Simulation summary

* Heusler TbAg2In, (111) surface plane, top layer Tb, then Ag: r²SCAN work function 2.73 eV
* Ho3Co2Ge3 (Cmcm, No. 63), (010) surface plane, top layer 2 Ho, then 2 Ge: r²SCAN work function 2.95 eV